Formula	Symmetry	Case	Functional	Calculated direct band gap [eV]	observed
GaInAl2N4	No. 123	-	PBE+D3	2.319	-
CdHgZn<sub>2</sub>S<sub>4</sub>	P3m1	at 8 GPa	PBE+D3(BJ)	0.888	-
In<sub>2</sub>GaAlO<sub>6</sub>	P-6m2	-	GW (G₀W₀@PBE)	3.386	-
LiNbO3-type zinc metastannate	R3c	on the lattice of MnSnO3	RPBE+U	1.479	unstrained ZnSnO3 (R3c): band gap 3.4 eV
MoSeTe	P-6m2	-2% biaxial strain in the (0001) plane	rSCAN	0.787	-
InTe	-	sheet	PBE0@PBE	3.137	-
aluminium phosphide (AlP)	F-43m	on the lattice of AlAs	PBE+D3(BJ)+SOC	2.074	unstrained AlP (F-43m): smallest direct gap 3.6 eV (298 K)
Ge<sub>2</sub>SeTe	-	free-standing 2D crystal, +1.5% biaxial strain in its plane	HSE06@PBE	1.111	-